When B2 CoFe (uniaxial strain ∥ [110]: -3%) is calculated with CHGNet 0.3.0 (machine-learned potential), the energy relative to the unstrained cell is -4.035 meV/atom and the uniaxial stress, positive in tension is 1.431 GPa.
When Pb2SeTe (Pm, #6) (-1.5% (010) biaxial strain) is calculated with GFN1-xTB (tight binding), the energy relative to the unstrained cell is 5.689 meV/atom and the mean in-plane stress, positive in tension is -2.219 GPa.
When Mg2Pb3S4Se (Imm2, #44) (+1% (001) biaxial strain) is calculated with PET-MAD-S 1.6 (machine-learned potential), the energy relative to the unstrained cell is 1.466 meV/atom and the mean in-plane stress, positive in tension is 0.975 GPa.
We ran PET-MAD-S 1.6 (machine-learned potential) on alpha-boron (-0.8% (10-10) biaxial strain) and found that its energy relative to the unstrained cell is 1.475 meV/atom and its mean in-plane stress, positive in tension is -4.054 GPa.
When cubic strontium titanate (Pm-3m, #221) (uniaxial strain ∥ [110]: +0.8%) is calculated with PET-MAD-S 1.6 (machine-learned potential), the energy relative to the unstrained cell is 0.662 meV/atom and the uniaxial stress, positive in tension is 2.216 GPa.
We ran SevenNet-0 (machine-learned potential) on SrZn2Ge2 (I4/mmm) (+2% biaxial strain in the (001) plane) and found that its energy relative to the unstrained cell is 2.451 meV/atom and its mean in-plane stress, positive in tension is 0.909 GPa.
We ran PBEsol on Cs2PdI6 (I4/mmm, #139) (-0.5% (001) biaxial strain) and found that its energy relative to the unstrained cell is 0.223 meV/atom and its mean in-plane stress, positive in tension is -0.178 GPa.
When AuAlSe2 (Pmn2_1, #31) (uniaxial strain ∥ [100]: -1.2%) is calculated with PET-OMat-S+D3(BJ) (machine-learned potential), the energy relative to the unstrained cell is 0.754 meV/atom and the uniaxial stress, positive in tension is -0.870 GPa.
We ran PET-OMAD-S (machine-learned potential) on AlInGa2Sb4 (Pm) (+0.8% biaxial strain in the (001) plane) and found that its energy relative to the unstrained cell is 1.130 meV/atom and its mean in-plane stress, positive in tension is 0.747 GPa.
When GeSiO4 (P2_1/c, #14) (uniaxially strained by +1% along [010], zero transverse strain) is calculated with rigid-ion Morse (force field), the energy relative to the unstrained cell is 1.169 meV/atom and the uniaxial stress, positive in tension is 4.211 GPa.
We ran PET-OMAD-S (machine-learned potential) on BeLa3PS4 (P-43m, #215) (-2% (001) biaxial strain) and found that its energy relative to the unstrained cell is 5.375 meV/atom and its mean in-plane stress, positive in tension is -1.777 GPa.
When Ga3AlAs3Sb (Cm) (-0.8% uniaxial strain along [001]) is calculated with GFN1-xTB (tight binding), the energy relative to the unstrained cell is 0.366 meV/atom and the uniaxial stress, positive in tension is -0.589 GPa.
We ran GFN1-xTB (tight binding) on AlGaP2 (P3m1, #156) (+1% (0001) biaxial strain) and found that its energy relative to the unstrained cell is 2.117 meV/atom and its mean in-plane stress, positive in tension is 1.519 GPa.
We ran BLYP+D3 on Mg2Cd2Zn3O7 (R3m, #160) (+2.4% biaxial strain in (0001), no Poisson relaxation) and found that its energy relative to the unstrained cell is 10.93 meV/atom and its mean in-plane stress, positive in tension is 5.029 GPa.
We ran PET-OMat-S (machine-learned potential) on Y6ScInN8 (P2/m, #10) (+1% (001) biaxial strain) and found that its energy relative to the unstrained cell is 3.087 meV/atom and its mean in-plane stress, positive in tension is 3.448 GPa.
We ran PET-OMAD-S (machine-learned potential) on α-PbO2-type titanium dioxide (-1.5% (001) biaxial strain) and found that its energy relative to the unstrained cell is 5.276 meV/atom and its mean in-plane stress, positive in tension is -5.756 GPa.
We ran MACE-MPA-0 (machine-learned potential) on hcp copper (uniaxially strained by +3% along [11-20], zero transverse strain) and found that its energy relative to the unstrained cell is 6.076 meV/atom and its uniaxial stress, positive in tension is 5.111 GPa.
We ran PBEsol on LaYAl2O6 (I-42m, #121) (uniaxial strain ∥ [110]: +2.4%) and found that its energy relative to the unstrained cell is 4.464 meV/atom and its uniaxial stress, positive in tension is 5.662 GPa.
We ran PET-OMat-S (machine-learned potential) on AuCo2BiO4 (C2/m, #12) (-1% (001) biaxial strain) and found that its energy relative to the unstrained cell is 2.540 meV/atom and its mean in-plane stress, positive in tension is -3.276 GPa.
When CuAu-ordered Ga2PAs (P-4m2, #115) (-0.8% (001) biaxial strain) is calculated with GFN1-xTB (tight binding), the energy relative to the unstrained cell is 0.957 meV/atom and the mean in-plane stress, positive in tension is -0.824 GPa.
We ran r2SCAN on Ge2SSe3 (C2) (-0.8% uniaxial strain along [001]) and found that its energy relative to the unstrained cell is 0.129 meV/atom and its uniaxial stress, positive in tension is -0.179 GPa.
We ran SevenNet-l3i5 (machine-learned potential) on PdNiGe2 (Pmc2_1, #26) (uniaxial strain ∥ [010]: -1.5%) and found that its energy relative to the unstrained cell is 0.628 meV/atom and its uniaxial stress, positive in tension is -0.871 GPa.
When a nanosheet of HfSSe (uniaxial strain of +0.8% parallel to the shortest primitive vector) is calculated with PBE, the energy relative to the unstrained cell is 0.594 meV/atom and the uniaxial stress, positive in tension is 0.607 N/m.
When Pt3S4Se2 (P-3m1, #164) (+3% (0001) biaxial strain) is calculated with rVV10, the energy relative to the unstrained cell is 19.16 meV/atom and the mean in-plane stress, positive in tension is 5.093 GPa.
When barium nitridoborate (Ba3B2N4) (P2_12_12_1, #19) (+2.4% (001) biaxial strain) is calculated with PET-MAD-S 1.6+D3(BJ) (machine-learned potential), the energy relative to the unstrained cell is 5.843 meV/atom and the mean in-plane stress, positive in tension is 2.078 GPa.
We ran PBEsol on GeSi3O8 (C2, #5) (+1.6% (001) biaxial strain) and found that its energy relative to the unstrained cell is 0.625 meV/atom and its mean in-plane stress, positive in tension is 0.776 GPa.
We ran rigid-ion Morse (force field) on MgZn2O3 (Imm2) (+3% biaxial strain in the (001) plane, other dimensions held) and found that its energy relative to the unstrained cell is 17.77 meV/atom and its mean in-plane stress, positive in tension is 7.472 GPa.
We ran EAM (force field) on TiWCo4 (F-43m, #216) (+2.25% biaxial strain in (111), no Poisson relaxation) and found that its energy relative to the unstrained cell is 17.14 meV/atom and its mean in-plane stress, positive in tension is 8.864 GPa.
We ran WC on paraelectric SnPS3 (+0.75% (001) biaxial strain) (remark: doubtful: it includes the strain energy of another functional's geometry) and found that its energy relative to the unstrained cell is 2.279 meV/atom.
When AgZn2InSe4 (Pm, #6) (-3.6% (001) biaxial strain) is calculated with PET-MAD-S 1.6 (machine-learned potential), the energy relative to the unstrained cell is 16.97 meV/atom and the mean in-plane stress, positive in tension is -3.037 GPa.
We ran PET-OMAD-S (machine-learned potential) on a nanosheet of CoIrCl6 (both in-plane lattice constants changed by +1.5%) and found that its energy relative to the unstrained cell is 3.236 meV/atom and its mean in-plane stress, positive in tension is 0.908 N/m.
We ran GFN1-xTB (tight binding) on ScSn3Si4 (Pm-3m, #221) (-1.5% (001) biaxial strain) and found that its energy relative to the unstrained cell is 7.923 meV/atom and its mean in-plane stress, positive in tension is -5.083 GPa.